DFT results

DFT (PBEsol) gives tetragonal AlLaSn in P4/nmm a single-crystal elastic constant C33 of 96.04 GPa, a single-crystal elastic constant C44 of 16.42 GPa, a Drude plasma energy ħω_p along the c axis of 2.399 eV, a ρ × λ (directional average) of 19.83 10⁻¹⁶ Ω m², a ρλ figure of merit for basal-plane transport of 16.63 10⁻¹⁶ Ω m² and a ρλ product along [001] of 32.22 10⁻¹⁶ Ω m². HSE06 hybrid DFT gives tetragonal Y2LuAlO in P4/mmm a single-crystal elastic constant C33 of 183.9 GPa, a single-crystal elastic constant C44 of 59.50 GPa, a ν (Hill average) of 0.234, a longitudinal wave velocity of the polycrystalline aggregate of 5.035 km s⁻¹, a S-wave velocity of the polycrystalline material of 2.965 km s⁻¹ and a θD from the mean sound velocity of 356.9 K. DFT (PBEsol) predicts that rhombohedral strontium hexafluorogermanate in R-3 has a single-crystal elastic constant C33 of 27.79 GPa, a single-crystal elastic constant C44 of 18.64 GPa, a ν (Hill average) of -0.104, a longitudinal wave velocity of the polycrystalline aggregate of 2.422 km s⁻¹, a S-wave velocity of the polycrystalline material of 1.792 km s⁻¹ and a θD from the mean sound velocity of 224.2 K. vdW-DF2 gives tetragonal TaCu2Zn3 in P4/mmm a single-crystal elastic constant C33 of 92.52 GPa, a single-crystal elastic constant C44 of 63.96 GPa, a ν (Hill average) of 0.347, a longitudinal wave velocity of the polycrystalline aggregate of 3.906 km s⁻¹, a S-wave velocity of the polycrystalline material of 1.889 km s⁻¹ and a θD from the mean sound velocity of 254.4 K. DFT (PBEsol) gives trigonal ordered Zr0.25Ti0.75Sb0.5P0.5 in P3m1 a single-crystal elastic constant C33 of 201.3 GPa, a single-crystal elastic constant C44 of 123.0 GPa, a ν (Hill average) of 0.250, a longitudinal wave velocity of the polycrystalline aggregate of 6.048 km s⁻¹, a S-wave velocity of the polycrystalline material of 3.492 km s⁻¹ and a θD from the mean sound velocity of 438.5 K. HSE06 hybrid DFT predicts that hexagonal Ge3C in P63mc has a single-crystal elastic constant C33 of 273.3 GPa, a single-crystal elastic constant C44 of 62.18 GPa, a ν (Hill average) of 0.225, a Vickers hardness HV from an empirical formula of 10.34 GPa, a longitudinal wave velocity of the polycrystalline aggregate of 5.873 km s⁻¹ and a S-wave velocity of the polycrystalline material of 3.499 km s⁻¹. DFT (PBEsol) gives BaGeO in R-3m a single-crystal elastic constant C33 of 23.93 GPa, a single-crystal elastic constant C44 of 6.57 GPa, a ν (Hill average) of 0.293, a longitudinal wave velocity of the polycrystalline aggregate of 2.954 km s⁻¹, a S-wave velocity of the polycrystalline material of 1.597 km s⁻¹ and a θD from the mean sound velocity of 182.8 K. DFT (PBEsol) predicts that tetragonal Li2ScGaSe4 in I-4 has a single-crystal elastic constant C33 of 46.46 GPa, a single-crystal elastic constant C44 of 14.47 GPa, a ν (Hill average) of 0.364, a longitudinal wave velocity of the polycrystalline aggregate of 3.598 km s⁻¹, a S-wave velocity of the polycrystalline material of 1.663 km s⁻¹ and a θD from the mean sound velocity of 192.1 K. DFT (PBEsol) gives hexagonal ZnV4GaC2 in P-6m2 a single-crystal elastic constant C33 of 306.8 GPa, a single-crystal elastic constant C44 of 126.2 GPa, a ν (Hill average) of 0.220, a longitudinal wave velocity of the polycrystalline aggregate of 7.344 km s⁻¹, a S-wave velocity of the polycrystalline material of 4.401 km s⁻¹ and a θD from the mean sound velocity of 640.1 K. DFT (PBEsol) gives tetragonal K2PF5 in I4mm a single-crystal elastic constant C33 of 34.64 GPa, a single-crystal elastic constant C44 of 8.31 GPa, a ν (Hill average) of 0.300, a longitudinal wave velocity of the polycrystalline aggregate of 3.532 km s⁻¹, a S-wave velocity of the polycrystalline material of 1.887 km s⁻¹ and a θD from the mean sound velocity of 246.7 K. DFT (PBEsol) predicts that trigonal Mg6Cu2Pd in P-3m1 has a single-crystal elastic constant C33 of 140.6 GPa, a single-crystal elastic constant C44 of 22.06 GPa, a ν (Hill average) of 0.309, a longitudinal wave velocity of the polycrystalline aggregate of 4.892 km s⁻¹, a S-wave velocity of the polycrystalline material of 2.569 km s⁻¹ and a θD from the mean sound velocity of 331.1 K. HSE06 hybrid DFT predicts that tetragonal ZrInZn2 in P4/mmm has a single-crystal elastic constant C33 of 152.6 GPa, a single-crystal elastic constant C44 of 70.55 GPa, a ν (Hill average) of 0.228, a longitudinal wave velocity of the polycrystalline aggregate of 4.893 km s⁻¹, a S-wave velocity of the polycrystalline material of 2.903 km s⁻¹ and a θD from the mean sound velocity of 362.8 K. DFT (PBEsol) predicts that Hf3ScTi4As4 in I4mm has a single-crystal elastic constant C33 of 280.8 GPa, a single-crystal elastic constant C44 of 90.27 GPa, a ν (Hill average) of 0.262, a longitudinal wave velocity of the polycrystalline aggregate of 5.402 km s⁻¹, a S-wave velocity of the polycrystalline material of 3.067 km s⁻¹ and a θD from the mean sound velocity of 395.7 K. HSE06 hybrid DFT gives tetragonal TaWN in P4/nmm a single-crystal elastic constant C33 of 609.2 GPa, a single-crystal elastic constant C44 of 168.7 GPa, a ν (Hill average) of 0.256, a longitudinal wave velocity of the polycrystalline aggregate of 6.062 km s⁻¹, a S-wave velocity of the polycrystalline material of 3.474 km s⁻¹ and a θD from the mean sound velocity of 497.6 K. DFT (PBEsol) predicts that tetragonal Ba2ZrGeO6 in P4/mmm has a single-crystal elastic constant C33 of 312.1 GPa, a single-crystal elastic constant C44 of 106.2 GPa, a ν (Hill average) of 0.233, a longitudinal wave velocity of the polycrystalline aggregate of 6.766 km s⁻¹, a S-wave velocity of the polycrystalline material of 3.990 km s⁻¹ and a θD from the mean sound velocity of 555.2 K. DFT (PBEsol) gives hexagonal ZnMoN2 in P63/mmc a single-crystal elastic constant C33 of 479.8 GPa, a single-crystal elastic constant C44 of 61.64 GPa, a ν (Hill average) of 0.318, a longitudinal wave velocity of the polycrystalline aggregate of 7.249 km s⁻¹, a S-wave velocity of the polycrystalline material of 3.747 km s⁻¹ and a θD from the mean sound velocity of 586.6 K. DFT (PBEsol) gives trigonal NiCu2Al3 in P-3m1 a single-crystal elastic constant C33 of 300.5 GPa, a single-crystal elastic constant C44 of 56.46 GPa, a Drude ħω_p (rms average over x, y and z) of 6.577 eV, a basal-plane Drude plasma energy ħω_p of 6.708 eV, a Drude plasma energy ħω_p along the c axis of 6.305 eV and a ρ × λ (directional average) of 12.14 10⁻¹⁶ Ω m². DFT (PBEsol) predicts that tetragonal V4WC4 in I4/m has a single-crystal elastic constant C33 of 622.1 GPa, a single-crystal elastic constant C44 of 147.7 GPa, a ν (Hill average) of 0.229, a longitudinal wave velocity of the polycrystalline aggregate of 8.109 km s⁻¹, a S-wave velocity of the polycrystalline material of 4.809 km s⁻¹ and a θD from the mean sound velocity of 741.1 K. DFT (PBEsol) gives trigonal AgIrS2 in P-3m1 a single-crystal elastic constant C33 of 146.3 GPa, a single-crystal elastic constant C44 of 1.33 GPa and a ν (Hill average) of 0.443. DFT (PBEsol) predicts that trigonal Sn2SiGe3 in P3m1 has a single-crystal elastic constant C33 of 120.8 GPa, a single-crystal elastic constant C44 of 32.55 GPa, a ν (Hill average) of 0.252, a Vickers hardness HV from an empirical formula of 5.307 GPa, a longitudinal wave velocity of the polycrystalline aggregate of 4.546 km s⁻¹ and a S-wave velocity of the polycrystalline material of 2.618 km s⁻¹. DFT (PBEsol) predicts that hexagonal Nb4GeC2Sb in P-6m2 has a single-crystal elastic constant C33 of 280.2 GPa, a single-crystal elastic constant C44 of 132.4 GPa, a ν (Hill average) of 0.298, a longitudinal wave velocity of the polycrystalline aggregate of 6.189 km s⁻¹, a S-wave velocity of the polycrystalline material of 3.318 km s⁻¹ and a θD from the mean sound velocity of 449.4 K. BEEF-vdW gives tetragonal MoCu3Al2 in P4/mmm a single-crystal elastic constant C33 of 160.1 GPa, a single-crystal elastic constant C44 of 122.7 GPa, a ν (Hill average) of 0.286, a longitudinal wave velocity of the polycrystalline aggregate of 5.819 km s⁻¹, a S-wave velocity of the polycrystalline material of 3.188 km s⁻¹ and a θD from the mean sound velocity of 444.1 K. BLYP predicts that tetragonal Rb2AsBr5 in I4mm has a single-crystal elastic constant C33 of 10.97 GPa, a single-crystal elastic constant C44 of 3.38 GPa, a highest phonon frequency at q = 0 for the cell used in the calculation of 248.2 cm⁻¹, a ν (Hill average) of 0.279, a longitudinal wave velocity of the polycrystalline aggregate of 1.923 km s⁻¹ and a S-wave velocity of the polycrystalline material of 1.066 km s⁻¹. DFT (PBEsol) gives tetragonal Ti5Fe in P4/mmm a single-crystal elastic constant C33 of 167.8 GPa, a single-crystal elastic constant C44 of 62.64 GPa, a ν (Hill average) of 0.325, a longitudinal wave velocity of the polycrystalline aggregate of 6.167 km s⁻¹, a S-wave velocity of the polycrystalline material of 3.142 km s⁻¹ and a θD from the mean sound velocity of 423.2 K. DFT (PBEsol) predicts that CsLiPtF6 in P312 has a single-crystal elastic constant C33 of 46.80 GPa, a single-crystal elastic constant C44 of 11.43 GPa, a ν (Hill average) of 0.318, a longitudinal wave velocity of the polycrystalline aggregate of 2.867 km s⁻¹, a S-wave velocity of the polycrystalline material of 1.481 km s⁻¹ and a θD from the mean sound velocity of 189.0 K. DFT (PBEsol) predicts that LaCdGa2Al in I-4m2 has a single-crystal elastic constant C33 of 121.4 GPa, a single-crystal elastic constant C44 of 39.86 GPa, a Drude ħω_p (rms average over x, y and z) of 4.009 eV, a basal-plane Drude plasma energy ħω_p of 3.779 eV, a Drude plasma energy ħω_p along the c axis of 4.433 eV and a ρ × λ (directional average) of 17.64 10⁻¹⁶ Ω m². vdW-DF2 predicts that tetragonal SrCuAsF in P4/nmm has a single-crystal elastic constant C33 of 58.49 GPa, a single-crystal elastic constant C44 of 28.77 GPa, a ν (Hill average) of 0.306, a longitudinal wave velocity of the polycrystalline aggregate of 4.044 km s⁻¹, a S-wave velocity of the polycrystalline material of 2.136 km s⁻¹ and a θD from the mean sound velocity of 262.1 K. r2SCAN meta-GGA gives In2Au3P5 in R3m a single-crystal elastic constant C33 of 103.6 GPa, a single-crystal elastic constant C44 of 4.70 GPa, a ν (Hill average) of 0.444, a longitudinal wave velocity of the polycrystalline aggregate of 3.678 km s⁻¹, a S-wave velocity of the polycrystalline material of 1.172 km s⁻¹ and a θD from the mean sound velocity of 140.1 K. Experiment gives ZrO2 (P42/nmc) a Poisson's ratio of 0.31 (298 K, partially stabilised with 3 mol% Y2O3). Experiment gives ZrO2 (phase not stated) a longitudinal speed of sound of 7020 m/s (ceramic, sample density 5.70 g/cm3) and a transverse speed of sound of 3660 m/s, or 3.66 km/s (ceramic, sample density 5.70 g/cm3). r2SCAN meta-GGA predicts that tetragonal zirconia in P42/nmc has a single-crystal elastic constant C33 of 309.8 GPa, a single-crystal elastic constant C44 of 29.88 GPa, a ν (Hill average) of 0.331, a longitudinal wave velocity of the polycrystalline aggregate of 6.948 km s⁻¹, a S-wave velocity of the polycrystalline material of 3.495 km s⁻¹ and a θD from the mean sound velocity of 519.9 K. CAM-B3LYP gives tetragonal ordered MgSn0.5Si0.5As2 in I-4 a single-crystal elastic constant C33 of 86.29 GPa, a single-crystal elastic constant C44 of 46.67 GPa, a ν (Hill average) of 0.267, a longitudinal wave velocity of the polycrystalline aggregate of 5.152 km s⁻¹, a S-wave velocity of the polycrystalline material of 2.907 km s⁻¹ and a θD from the mean sound velocity of 327.6 K. DFT (PBEsol) predicts that trigonal Mg2Pd in P-3m1 has a single-crystal elastic constant C33 of 133.0 GPa, a single-crystal elastic constant C44 of 27.03 GPa, a Drude ħω_p (rms average over x, y and z) of 7.242 eV, a basal-plane Drude plasma energy ħω_p of 7.318 eV, a Drude plasma energy ħω_p along the c axis of 7.089 eV and a ρ × λ (directional average) of 9.571 10⁻¹⁶ Ω m². DFT (PBEsol) gives tetragonal NbPtSi2 in P4/nmm a single-crystal elastic constant C33 of 274.8 GPa, a single-crystal elastic constant C44 of 103.9 GPa, a ν (Hill average) of 0.261, a longitudinal wave velocity of the polycrystalline aggregate of 5.864 km s⁻¹, a S-wave velocity of the polycrystalline material of 3.333 km s⁻¹ and a θD from the mean sound velocity of 447.0 K.